Calculated properties

At the MS-PBEl level, C4H10S (P1, No. 1) shows a hole mass (harmonic mean over directions) of 4.743 m_e.
According to PBEsol+D3, sulfur dioxide (Aea2, No. 41) has a calculated band gap of 1.8 eV.
At the r2SCAN meta-GGA level, La8P4Se2S (C2/m, No. 12) (uniaxial strain ∥ [010]: -1.6%) shows a longest distance from La to its first shell of neighbours of 3.049 Å and a mean transverse strain of 0.239 %.
At the HSE06 hybrid DFT level, NpOSe (P4/nmm) (remark: doubtful: the cells may be in different spin or electronic states, so their differences needn't come from the stated change) shows a largest spin moment on one atom of 3.198 μB.
At the PET-OMat-S (machine-learned potential) level, Ba2Pt3AgSn4 (P-4m2) shows a formation energy of -0.7 eV per atom.
At the HSE06 hybrid DFT level, Ba3GeAlSn2 (Imm2) shows a lowest optical phonon at the zone centre (negative if imaginary) of 39.86 cm⁻¹.
At the evGW@r2SCAN level, Tl2RbAsF6 (Fm-3m, No. 225) (in the Cs2RbAsF6 lattice) shows a calculated band gap of 5.2 eV.
According to N12, Hg4SSe2Te (R3m, No. 160) ((10-10) in-plane biaxial strain of -0.75%) has an energy relative to the unstrained cell of 0.677 meV/atom and a mean in-plane stress, positive in tension of -0.464 GPa.
At the rVV10 level, W2MnTe4Se2 (P3m1, No. 156) (remark: not the ground state) shows a volume of 25 Å³ per atom.
At the PET-OMat-S (machine-learned potential) level, V2Fe (P-3m1, No. 164) shows a lowest optical phonon at the zone centre (negative if imaginary) of 228.3 cm⁻¹.
At the r2SCAN meta-GGA level, Fe5Pt3 (I-4m2, No. 119) (under 6 GPa pressure) shows a calculated band gap of 0.0 eV.
According to optB88-vdW, FeIrPdGa (F-43m) (remark: doubtful: it includes the strain energy of another functional's geometry) has a formation energy of -0.2 eV per atom.